| Formula | Symmetry | System | Theory | Remark | Result |
|---|---|---|---|---|---|
| YCoRuGe2 | I-4m2 | - | WC | - | near-Fermi-level density of states (DOS, window half-width ≈ 0.2 eV) 0.435 states/eV per atom |
| Tb2O3 | P-3m1 | +2% biaxial strain in the (0001) plane, other dimensions held | PBEsol | doubtful: the cells may be in different spin or electronic states, so their differences needn't come from the stated change | near-Fermi-level density of states (DOS, window half-width ≈ 0.2 eV) 2.471 states/eV per atom; E_strain 8.203 meV/atom |
| Ag9Pd | P4/m | - | r2SCAN | - | near-Fermi-level density of states (DOS, window half-width ≈ 0.2 eV) 0.241 states/eV per atom |
| AuCu2GeTe4 | I-42m | +3% biaxial strain in the (001) plane | LDA | - | near-Fermi-level density of states (DOS, window half-width ≈ 0.2 eV) 0.518 states/eV per atom |
| Rh2CoPtAl4 | R-3m | +2% biaxial strain in the (0001) plane | LDA | - | near-Fermi-level density of states (DOS, window half-width ≈ 0.2 eV) 0.603 states/eV per atom; spin polarization near the Fermi level 9.84 %; maximum atom-resolved spin moment 0.494 Bohr magnetons |
| LiRu3C | Pm-3m | on the lattice of LiFe3C | LDA | - | near-Fermi-level density of states (DOS, window half-width ≈ 0.2 eV) 0.962 states/eV per atom |
| Nb4V2Mo3 | P-3m1 | +1% biaxial strain in the (0001) plane | r2SCAN+rVV10 | - | near-Fermi-level density of states (DOS, window half-width ≈ 0.2 eV) 1.009 states/eV per atom |
| La4CoAg2 | C2/m | at 2 GPa | r2SCAN | - | near-Fermi-level density of states (DOS, window half-width ≈ 0.2 eV) 0.884 states/eV per atom |
| Co2Cu4Al | R3m | - | HSE06 | - | near-Fermi-level density of states (DOS, window half-width ≈ 0.2 eV) 0.288 states/eV per atom; spin polarization near the Fermi level -23.51 %; maximum atom-resolved spin moment 2.065 Bohr magnetons |
| Mg2TiPb | P4/mmm | - | PBEsol | - | near-Fermi-level density of states (DOS, window half-width ≈ 0.2 eV) 0.667 states/eV per atom; mean Fermi velocity ⟨vF⟩ 3.689 10⁵ m/s; VRH shear modulus G 43.75 GPa; Young's modulus (Voigt–Reuss–Hill average) 107.6 GPa; single-crystal elastic constant C11 115.8 GPa; single-crystal elastic constant C12 54.17 GPa |
| Hf3IrPdIn3 | P-6 | -1% biaxial strain in the (11-20) plane | PBEsol | - | near-Fermi-level density of states (DOS, window half-width ≈ 0.2 eV) 0.416 states/eV per atom; half-trace of the in-plane stress tensor (compression negative) -2.103 GPa |
| TaCu3Al | Cmcm | - | SG4 | - | near-Fermi-level density of states (DOS, window half-width ≈ 0.2 eV) 0.375 states/eV per atom |